Computed values

r2SCAN+rVV10 predicts that Ta$_{2}$NaRbO$_{6}$ [Amm2] (remark: doubtful) has a harmonic mean of the directional hole effective masses of 1.508 mₑ.
DFT-PBEsol gives Zn$_{2}$CdMgO$_{4}$ [R3m] (-1% uniaxial deformation along [0001]) an atomic volume of 12.7 A^3/atom.
rSCAN gives InIr$_{7}$ [Fm$\bar{3}$m] (remark: doubtful) an electronic density of states near the Fermi level (within about 0.2 eV) of 0.707 states/eV per atom.
rev-vdW-DF2 gives Ga$_{3}$B$_{5}$N$_{6}$As$_{2}$ [Pmm2] an atomic volume of 13.6 A^3/atom.
DFT (r2SCAN) predicts that InCu$_{2}$ [C2/m] has a minimum nearest-neighbour distance for Cu of 2.506 Å.
DFT (r2SCAN) predicts that TiPbO$_{3}$ [Amm2] has a harmonic mean of the directional hole effective masses of 0.495 mₑ.
hybrid DFT (HSE06) predicts that HgSn$_{4}$SeTe$_{4}$ [I4mm] has an electronic density of states near the Fermi level (within about 0.2 eV) of 0.220 states/eV per atom.
hybrid DFT (HSE06) gives CaNiBr6 [R-3] a bulk modulus B of 23 GPa.
BLYP gives Al$_{4}$NiRu$_{3}$ [Cmmm] (+1.6% uniaxial deformation along [001]) a calculated E$_{g}$ of 0.00 eV.
HISS gives HfZrSr$_{2}$O$_{6}$ [Fm$\bar{3}$m] an effective mass of electrons of 0.48 mₑ.
DFT-PBEsol predicts that ZnCu$_{2}$GeTe$_{4}$ [Ama2] has a calculated E$_{g}$ of 0.00 eV.
r2SCAN+D3(BJ) gives Sn4S4SeTe3 [P3m1] an electronic density of states near the Fermi level (within about 0.4 eV) of 0.238 states/eV per atom.